According to PBEsol+DMFT, a (110) film of Mn2As (about 8 Å thick, with Cu for the outermost Mn) has a maximum dynamically screened moment of a d shell in the paramagnetic state of 3.127 μ_B and a highest instantaneous on-site magnetic moment of the d electrons of 3.383 μ_B.